First-principles data

KTiTe in No. 129
functional: r2SCAN+rVV10
V/N: 33.9 A^3/atom

Rb2WNF5 in No. 107
functional: r2SCAN
theoretical Eg: 3.39 eV

YFeN2 in No. 62
functional: r2SCAN
density ρ: 5.89 g/cc
energy relative to competing phases: 26 meV per atom
atomization energy per atom: 5.64 eV atom⁻¹

LaPtSn in Cmc21
functional: r2SCAN
elastic shear modulus: 30 GPa
Young's modulus of elasticity: 81 GPa